Calculated properties

| Formula | Functional | Remark | Activation energy along the proposed path, from separately adsorbed reactants [eV] |
|---|---|---|---|
| elementary step HI* + O* → OH* + I* on CoAl(110) with mixed Al/Co termination | optB88-vdW//rev-vdW-DF2 | the same calculation in rev-vdW-DF2 missed its lab check; no saddle was found on the path | 0.09 |